Calculations on the F_S defect in 2H-molybdenum(IV) sulfide (P6₃/mmc) (2H phase, at the experimental lattice parameters, q = -1) with r²SCAN (remark: such values missed their lab check, which had only other elements) yield an initial-state Mo 3d core-level binding-energy shift relative to the perfect crystal, averaged over 2 atoms 2.2 Å from the defect center of -0.22 eV, an initial-state S 2p core-level binding-energy shift relative to the perfect crystal, averaged over 2 atoms 2.8 Å from the defect center of -0.32 eV, a Mo 3d EB(defective) − EB(pristine) in the initial-state picture for an atom 2.9 Å from the defect centre of -1.17 eV, a S 2p EB(defective) − EB(pristine) in the initial-state picture for an atom 3.1 Å from the defect centre of -0.48 eV, an initial-state S 2p core-level binding-energy shift relative to the perfect crystal, averaged over 2 atoms 3.2 Å from the defect center of -0.41 eV and a mean S 2p BE shift vs. defect-free bulk in the initial-state approximation (2 atoms 3.5 Å from the defect centre, lower-valued of 2 groups at this distance) of -0.50 eV.